Computed values

A two-dimensional crystal of CrOCl was studied in LDA (VWN), where its net moment equals 1.0 μB/atom.
Ni6InSn [No. 123] was studied in BLYP, where its net moment equals 0.1 μB/atom.
Mn6Ga2CN [No. 123] (-1.5% uniaxial strain along [001]) was studied in rSCAN, where its net moment equals 1.7 μB/atom.
Within DFT (PBE), Fe2Co3Ni [Cm] (+0.75% biaxial strain in the (100) plane) is found to have a net moment of 1.8 μB/atom.
CuPbF6 [No. 2] (+0.75% shear strain between [001] and [100]) was studied in r2SCAN meta-GGA, where its net moment equals 0.1 μB/atom.
Ni2Ge [No. 194] (on the lattice of Ni2Si) was studied in DFT (PBE), where its net moment equals 0.0 μB/atom.
Ru3Ga [No. 225] was studied in DFT (PBEsol), where its net moment equals 0.3 μB/atom.
MnFeCo4Ni2 [No. 156] (+2% biaxial strain in the (0001) plane, other dimensions held) was studied in r2SCAN meta-GGA, where its net moment equals 1.8 μB/atom.
V4Fe2O9F3 [No. 1] was studied in r2SCAN meta-GGA, where its net moment equals 0.4 μB/atom.
Pd3Co3Si2 [No. 47] was studied in BLYP, where its net moment equals 0.4 μB/atom.
Ir2Co3 [No. 71] (-2.25% biaxial strain in the (001) plane, other dimensions held) was studied in r2SCAN meta-GGA, where its net moment equals 1.2 μB/atom.
Ca2Ni12As7 [No. 174] was studied in DFT (PBE), where its net moment equals 0.0 μB/atom.
orthorhombic CrVO4 [No. 63] (-1.5% uniaxial strain along [001]) was studied in PW91, where its net moment equals 0.5 μB/atom.
Within SCAN, TaVSe5 [No. 107] is found to have a net moment of 0.1 μB/atom.
Within DFT-LDA, Ag2GaFeTe4 [No. 82] (on the lattice of Ag2GaAlTe4) is found to have a net moment of 0.4 μB/atom.
GdGaBi2 [No. 122] was studied in PBE+U, where its net moment equals 0.0 μB/atom.
Within DFT (PBEsol), TiTaO4 [No. 65] (+1% biaxial strain in the (100) plane, other dimensions held) is found to have a net moment of 0.1 μB/atom.
Within DFT (PBE), GeTi2O4 [No. 227] is found to have a net moment of 0.2 μB/atom.
BaFe2PbO6 [P4/mmm] (-0.8% biaxial strain in the (001) plane) was studied in RPBE, where its net moment equals 0.7 μB/atom.
HfV2O6 [C222] (-3% biaxial strain in the (100) plane) was studied in vdW-DF-C09, where its net moment equals 0.2 μB/atom.
Within DFT (PBEsol), Cu2SnSiO6 [No. 146] is found to have a net moment of 0.2 μB/atom.
Within DFT (PBEsol), CdNi2O4 [No. 227] (-0.75% biaxial strain in the (110) plane) is found to have a net moment of 0.3 μB/atom.
Within AM05, Co4Ni3Cu [No. 47] (at 4 GPa) is found to have a net moment of 1.0 μB/atom.
Hf4VCr2N7 [C2/m] was studied in r2SCAN meta-GGA, where its net moment equals 0.6 μB/atom.
Fe6Ga2C [P4/mmm] (-1.2% biaxial strain in the (100) plane) was studied in DFT-LDA, where its net moment equals 1.1 μB/atom.
Fe2Pt [No. 155] (on the lattice of Ru2Pt) was studied in vdW-DF, where its net moment equals 2.0 μB/atom.
Co3MnSiO7 [P63] was studied in r2SCAN meta-GGA, where its net moment equals 0.0 μB/atom.
Sr2RuSnO6 [I4/m] (at 2.5 GPa) was studied in DFT (PBEsol), where its net moment equals 0.2 μB/atom.
Within DFT (PBEsol), Ba3Mn2Se8 [No. 166] is found to have a net moment of 0.3 μB/atom.
PbRuO3 [No. 221] (at 7.5 GPa) was studied in DFT (PBE), where its net moment equals 0.3 μB/atom.
MoSeO4 [No. 10] (at 5 GPa) was studied in DFT-LDA, where its net moment equals 0.0 μB/atom.
Within rSCAN, hematite (Fe2O3) (+4.5% biaxial strain in the (0001) plane, other dimensions held) is found to have a net moment of 0.0 μB/atom. As measured, unstrained Fe2O3 (α (hematite), R-3c) has a saturation moment per atom of 0.002 μB (in a saturating field, along perpendicular to [111], weak ferromagnetic moment of canted antiferromagnet).